Computed values

Task: estimate the one-shot HSE06 on r²SCAN+rVV10 orbitals and geometries result for an isolated slab with 5 metal-atom layers built from bulk ferroelectric Pca21 ZrO$_{2}$ in the (111) orientation (polarization along c, NH$_{3}$ adsorbed on both sides, 3 per side per 46 Å² surface cell) (remark: not checked against measurements; sensitive to the arrangement of H).
Answer: change in ionisation energy from the bare film (from the bulk band edge, mean of both faces) -2.82 eV

Q: What does one-shot HSE06 on r²SCAN+rVV10 orbitals and geometries give for an isolated slab with 8 metal-atom layers built from bulk P21/c HfO$_{2}$ in the (110) orientation (each surface carrying 1 added HCl per 38 Å²) (remark: not checked against measurements; sensitive to the arrangement of H)?
A: The change in ionisation energy from the bare film (from the bulk band edge, mean of both faces) is 1.99 eV.

Q: What does one-shot HSE06 on r²SCAN+rVV10 orbitals and geometries give for a free-standing (-111) film of 5 cation layers cut from monoclinic (P21/c) Hf0.5Zr0.5O2 (Hf and Zr in alternate planes, with 2 H2O taken up on each face per 44 Å² cell) (remark: not checked against measurements; sensitive to the arrangement of H)?
A: The change in ionisation energy from the bare film (from the bulk band edge, mean of both faces) is -0.64 eV.